DFT results

Compound, System, Functional, Remark, Result
non-crystalline In-Ga oxide of metal composition In:Ga = 2:1, "O vacancy (charge +1; the missing O was bonded to 2 In and 1 Ga; nearest metals In at 2.0 Å, Ga at 2.0 Å, In at 2.0 Å, In at 3.5 Å and In at 3.9 Å)", LAK on r²SCAN geometries, not checked against measurements; a learned potential made the glass; the structure isn't a minimum in HSE06; it may ionize in a larger cell; this form is never the stable one in HSE06, "rms width of the whole ESR spectrum from In, Ga and H hyperfine coupling 260.3 mT; standard deviation of the complete electron paramagnetic resonance line shape from hyperfine coupling to all indium, gallium and hydrogen nuclei but the single largest contributor 163.3 mT; spin participation number divided by the number of atoms in the cell (N ≈ 180) 0.065"
amorphous phase of In-Ga-Zn-O with 1:1:2 cation stoichiometry, "O vacancy holding one H (charge 0; as H on metal; the missing O was bonded to 1 In, 1 Ga and 2 Zn; nearest metals In at 1.6 Å, Zn at 2.3 Å, Zn at 2.4 Å, Ga at 2.4 Å and Ga at 3.5 Å)", r2SCAN meta-GGA, not checked against measurements; a learned potential made the glass; this form is never the stable one in HSE06, "rms width of the whole ESR spectrum from In, Ga and H hyperfine coupling 388.9 mT; standard deviation of the complete electron paramagnetic resonance line shape from hyperfine coupling to all indium, gallium and hydrogen nuclei but the single largest contributor 6.9 mT; spin participation number divided by the number of atoms in the cell (N ≈ 160) 0.050"
amorphous In-Ga-Zn oxide (In:Ga:Zn = 10:1:1), "O vacancy (charge +1; the missing O was bonded to 3 In; nearest metals In at 2.2 Å, In at 2.3 Å, In at 2.8 Å, Zn at 3.6 Å and In at 3.7 Å)", HSE06 on r²SCAN geometries, not checked against measurements; a learned potential made the glass; it may ionize in a larger cell; this form is never the stable one in HSE06, "rms width of the whole ESR spectrum from In, Ga and H hyperfine coupling 336.7 mT; standard deviation of the complete electron paramagnetic resonance line shape from hyperfine coupling to all indium, gallium and hydrogen nuclei but the single largest contributor 105.1 mT; spin participation number divided by the number of atoms in the cell (N ≈ 180) 0.049"
amorphous Ga2O3, "O vacancy with one H 2.1 Å away (charge 0; as H on metal; the missing O was bonded to 2 Ga; the metals nearest to the vacant site are Ga at 1.2 Å, Ga at 2.2 Å, Ga at 3.2 Å, Ga at 3.5 Å and Ga at 3.5 Å)", LAK on r²SCAN geometries, not checked against measurements; a learned potential made the glass; this form is never the stable one in HSE06, "rms width of the whole ESR spectrum from In, Ga and H hyperfine coupling 63.6 mT; standard deviation of the complete electron paramagnetic resonance line shape from hyperfine coupling to all indium, gallium and hydrogen nuclei but the single largest contributor 9.8 mT; spin participation number divided by the number of atoms in the cell (N ≈ 180) 0.026"
non-crystalline Ga-Zn oxide of metal composition Ga:Zn = 1:2, "O vacancy with one H 2.9 Å away (charge 0; as H on metal; the missing O was bonded to 1 Ga and 3 Zn; the metals nearest to the vacant site are Zn at 1.7 Å, Zn at 1.9 Å, Ga at 3.4 Å, Zn at 3.4 Å and Ga at 3.6 Å)", LAK on r²SCAN geometries, not checked against measurements; a learned potential made the glass; this form is never the stable one in HSE06, "rms width of the whole ESR spectrum from In, Ga and H hyperfine coupling 1.4 mT; standard deviation of the complete electron paramagnetic resonance line shape from hyperfine coupling to all indium, gallium and hydrogen nuclei but the single largest contributor 1.1 mT; spin participation number divided by the number of atoms in the cell (N ≈ 160) 0.050"
non-crystalline In-Ga oxide of metal composition In:Ga = 1:5, O vacancy holding one H (charge 0; with one electron trapped on metals), HSE06 on r²SCAN geometries, not checked against measurements; a learned potential made the glass; such forms are almost never the stable ones; some sites may ionize in a larger cell; some sites aren't minima in HSE06; some sites have a separate and much higher structure than the next lower charge's, "SD of the complete ESR hyperfine pattern from In, Ga and H (25-site average) 242.6 mT; minimum standard deviation of the full EPR spectrum due to In, Ga and H hyperfine coupling among 25 sites 74.5 mT; highest root-mean-square width of the overall ESR hyperfine envelope from In, Ga and H nuclei among 25 sites 696.3 mT; 1σ scatter over 25 sites in the square root of the second central moment of the full ESR spectrum from In, Ga and H hyperfine splittings 180.8 mT"
amorphous phase of In-Ga-Zn-O with 1:4:1 cation stoichiometry, "O vacancy with one H 3.7 Å away (charge 0; as H on metal; the missing O was bonded to 3 Ga; the metals nearest to the vacant site are Ga at 1.5 Å, Zn at 2.1 Å, Ga at 2.6 Å, Ga at 3.1 Å and In at 4.0 Å)", r2SCAN meta-GGA, not checked against measurements; a learned potential made the glass; this form is never the stable one in HSE06, "rms width of the whole ESR spectrum from In, Ga and H hyperfine coupling 49.1 mT; standard deviation of the complete electron paramagnetic resonance line shape from hyperfine coupling to all indium, gallium and hydrogen nuclei but the single largest contributor 7.0 mT; spin participation number divided by the number of atoms in the cell (N ≈ 170) 0.039"
amorphous Ga-Zn oxide (Ga:Zn = 2:1), "O vacancy holding one H (charge 0; as H on metal; the missing O was bonded to 2 Ga and 1 Zn; nearest metals Ga at 1.8 Å, Ga at 1.9 Å, Zn at 3.3 Å, Ga at 3.3 Å and Ga at 3.3 Å)", r2SCAN meta-GGA, not checked against measurements; a learned potential made the glass; the structure isn't a minimum in HSE06; it may ionize in a larger cell; this form is never the stable one in HSE06, "rms width of the whole ESR spectrum from In, Ga and H hyperfine coupling 126.1 mT; standard deviation of the complete electron paramagnetic resonance line shape from hyperfine coupling to all indium, gallium and hydrogen nuclei but the single largest contributor 3.0 mT; spin participation number divided by the number of atoms in the cell (N ≈ 170) 0.026"
non-crystalline In-Ga oxide of metal composition In:Ga = 1:1, O vacancy holding one H (charge 0; with one electron trapped on metals), LAK on r²SCAN geometries, not checked against measurements; a learned potential made the glass; such forms are almost never the stable ones; some sites may ionize in a larger cell; some sites have a separate and much higher structure than the next lower charge's, "SD of the complete ESR hyperfine pattern from In, Ga and H (12-site average) 394.8 mT; minimum standard deviation of the full EPR spectrum due to In, Ga and H hyperfine coupling among 12 sites 92.5 mT; highest root-mean-square width of the overall ESR hyperfine envelope from In, Ga and H nuclei among 12 sites 824.3 mT; 1σ scatter over 12 sites in the square root of the second central moment of the full ESR spectrum from In, Ga and H hyperfine splittings 293.7 mT"
a-InGaZnO4 obtained at a quenching rate of 3 K ps⁻¹, "O vacancy with one H 2.8 Å away (charge 0; as H on metal; the missing O was bonded to 1 Ga and 3 Zn; the metals nearest to the vacant site are Zn at 1.9 Å, In at 2.2 Å, Zn at 2.6 Å, Zn at 2.7 Å and Zn at 3.1 Å)", HSE06 on r²SCAN geometries, not checked against measurements; a learned potential made the glass; it may ionize in a larger cell; this form is never the stable one in HSE06, "rms width of the whole ESR spectrum from In, Ga and H hyperfine coupling 184.5 mT; standard deviation of the complete electron paramagnetic resonance line shape from hyperfine coupling to all indium, gallium and hydrogen nuclei but the single largest contributor 17.2 mT; spin participation number divided by the number of atoms in the cell (N ≈ 170) 0.059"
non-crystalline In-Ga oxide of metal composition In:Ga = 1:2, "O vacancy with one H 3.7 Å away (charge 0; as H on metal; the missing O was bonded to 3 Ga; the metals nearest to the vacant site are Ga at 1.7 Å, In at 2.2 Å, In at 2.3 Å, In at 3.0 Å and Ga at 3.4 Å)", HSE06 on r²SCAN geometries, not checked against measurements; a learned potential made the glass; this form is never the stable one in HSE06, "rms width of the whole ESR spectrum from In, Ga and H hyperfine coupling 91.7 mT; standard deviation of the complete electron paramagnetic resonance line shape from hyperfine coupling to all indium, gallium and hydrogen nuclei but the single largest contributor 46.0 mT; spin participation number divided by the number of atoms in the cell (N ≈ 180) 0.037"
amorphous phase of In-Ga-Zn-O with 1:1:4 cation stoichiometry, "O vacancy with one H 2.3 Å away (charge 0; as H on metal; the missing O was bonded to 1 In and 3 Zn; the metals nearest to the vacant site are Zn at 1.7 Å, Zn at 1.8 Å, Zn at 1.8 Å, In at 2.3 Å and Ga at 3.6 Å)", HSE06 on r²SCAN geometries, not checked against measurements; a learned potential made the glass; it may ionize in a larger cell; this form is never the stable one in HSE06, "rms width of the whole ESR spectrum from In, Ga and H hyperfine coupling 15.1 mT; standard deviation of the complete electron paramagnetic resonance line shape from hyperfine coupling to all indium, gallium and hydrogen nuclei but the single largest contributor 8.7 mT; spin participation number divided by the number of atoms in the cell (N ≈ 160) 0.067"